Formula  Case  Functional  Remark  Adsorption energy relative to the isolated gas-phase atom (positive = exothermic) [eV]
single Mo adatom on clean ZrN(100)  adsorption only, no surface reaction  RPBE  the same calculation in r2SCAN+rVV10 missed its lab check  2.41
single Bi atom adsorbed on clean orthorhombic NiSi(010) (Pnma axes, b shortest)  any adsorbate–surface reaction included  RPBE  the same calculation in r2SCAN+rVV10 missed its lab check; may include a change of the surface itself; it reacts with the surface, and a lower structure may well be missing; the thin slab distorts; the surface is metastable, as it has a lower form  2.94
single Cu adatom on clean GaAs(110)  adsorption only, no surface reaction  r2SCAN+rVV10  this method missed its lab check  2.47
single Ru adatom on α-cristobalite SiO2(101) with 4.9 F per nm²  adsorption only, no surface reaction  r2SCAN+rVV10  this method missed its lab check  0.52
a single In adatom on bare tetragonal W2N(001), of the β-Mo2N type  unreacted with the surface  GGA-PBEsol  the same calculation in r2SCAN+rVV10 missed its lab check; the surface is metastable, as it has a lower form  3.51
single W adatom on clean TiN(100)  adsorption only, no surface reaction  GGA-PBEsol  the same calculation in r2SCAN+rVV10 missed its lab check  4.04
single Ag adatom on 4H-SiC(0001), with one H on each top Si atom  adsorption only, no surface reaction  HSE06+D3(BJ)//r2SCAN+rVV10  the same calculation in r2SCAN+rVV10 missed its lab check  0.39
single Mo atom adsorbed on the distorted bare (100) surface of cubic TaN  adsorption only, no surface reaction  r2SCAN+rVV10  this method missed its lab check; rests on an intact structure that is metastable against reacting with the surface; the slab's magnetism may be an artefact; a soft, vacancy-free slab, unlike the real crystal  2.83
single Pd adatom on the W(110) surface  adsorption only, no surface reaction  GGA-PBEsol  the same calculation in r2SCAN+rVV10 missed its lab check  5.03
single Mo adatom on Si0.5Ge0.5(100)-(2×1), with one H on each dimer atom  any adsorbate–surface reaction included  r2SCAN+rVV10  this method missed its lab check; an atom lies within the surface; it reacts with the surface, and a lower structure may well be missing  2.35
a single Ir adatom on bare AlN(10-10)  unreacted with the surface  r2SCAN+rVV10  this method missed its lab check  3.84
isolated Ni adatom on the clean p(2×2) buckled-dimer Ge(100) surface  any adsorbate–surface reaction included  r2SCAN+rVV10  this method missed its lab check; an atom lies within the surface; it reacts with the surface, and a lower structure may well be missing  3.95